Calculations on a W_Hf-V_Hf pair in m-hafnium dioxide with PBE0 (remark: W_Hf–v_Hf can rearrange into a lower defect; v_Hf(-4) may not be converged) yield an E_b (W_Hf^•• + V_Hf′′′′ ⇌ (W_Hf-V_Hf)′′, isolated defects minus complex) of 2.53 eV and an E_b (W_Hf^• + V_Hf′′′′ ⇌ (W_Hf-V_Hf)′′′, isolated defects minus complex) of 1.37 eV. With hybrid DFT (HSE06), we obtain for a Mg_Cu-H_i pair in cuprite (dicopper oxide) (remark: the host may rearrange around Mg_Cu–H_i(0); the host may rearrange around Mg_Cu(-1); the host may rearrange around H_i(-1)) an E_b (Fermi energy at the conduction band edge, isolated defects minus complex) of 1.35 eV. With DFT (r2SCAN), we obtain for a Hf_Y-Hf_Y pair in cubic yttrium(III) oxide an E_b (Hf_Y^• + Hf_Y^• ⇌ (Hf_Y-Hf_Y)^••, isolated defects minus complex) of -0.30 eV, an E_b (Hf_Y^× + Hf_Y^• ⇌ (Hf_Y-Hf_Y)^•, isolated defects minus complex) of -0.02 eV, an E_b (Hf_Y^× + Hf_Y^× ⇌ (Hf_Y-Hf_Y)^×, isolated defects minus complex) of 0.03 eV and an E_b (Hf_Y′ + Hf_Y^× ⇌ (Hf_Y-Hf_Y)′, isolated defects minus complex) of 0.26 eV. With hybrid DFT (HSE06), we obtain for a C_O-Nb_Zr pair in monoclinic zirconium oxide (P21/c) (remark: the host may rearrange around C_O–Nb_Zr(+5); C_O–Nb_Zr(+5) may not be converged; the host may rearrange around C_O(+4)) an E_b (C_O^•••• + Nb_Zr^• ⇌ (C_O-Nb_Zr)^•••••, isolated defects minus complex) of -0.39 eV. Calculations on a C_P-C_P pair in zincblende indium monophosphide with hybrid DFT (HSE06) yield an E_b (C_P′ + C_P′ + 4 h⁺ ⇌ (C_P-C_P)^••, isolated defects minus complex) of 2.85 eV and an E_b (C_P′ + C_P′ ⇌ (C_P-C_P)′′, isolated defects minus complex) of -0.38 eV. Calculations on La on Hf's site next to Sc on Hf's site in HfZrO4 (Pc) (an ordered alloy) with hybrid DFT (HSE06) (remark: the host may rearrange around La_Hf–Sc_Hf(0)) yield an E_b (neutral defects, isolated defects minus complex) of 1.07 eV. With DFT (r2SCAN), we obtain for an As_Si-Sb_Si pair in diamond cubic elemental silicon (Fd-3m) an E_b (As_Si^• + Sb_Si^• ⇌ (As_Si-Sb_Si)^••, isolated defects minus complex) of -0.54 eV. With DFT (r2SCAN), we obtain for Al on Ga's site next to Sn on Ga's site in β-Ga2O3 (C2/m) an E_b (Al_Ga^× + Sn_Ga^• ⇌ (Al_Ga-Sn_Ga)^•, isolated defects minus complex) of 0.01 eV. Calculations on a S_N-Y_Al pair in wurtzite aluminium nitride with PBE0 yield an E_b (S_N^• + Y_Al^× ⇌ (S_N-Y_Al)^•, isolated defects minus complex) of -0.31 eV and an E_b (S_N^× + Y_Al^× ⇌ (S_N-Y_Al)^×, isolated defects minus complex) of -0.08 eV. With DFT (r2SCAN), we obtain for a Bi_Ge-Ga_Ge pair in α-germanium an E_b (Bi_Ge^• + Ga_Ge′ ⇌ (Bi_Ge-Ga_Ge)^×, isolated defects minus complex) of 0.41 eV. Calculations on a C_As-S_As pair in zincblende gallium monoarsenide with hybrid DFT (HSE06) yield an E_b (C_As′ + S_As^• ⇌ (C_As-S_As)^×, isolated defects minus complex) of 0.30 eV. Calculations on C on Al's site next to F on O's site in α-Al2O3 (R-3c) with DFT (r2SCAN) (remark: C_Al–F_O(-3) has rearranged away from the named sites; C_Al–F_O can rearrange into a lower defect; the host may rearrange around C_Al(-3)) yield an E_b (C_Al′′′ + F_O^× ⇌ (C_Al-F_O)′′′, isolated defects minus complex) of 5.18 eV.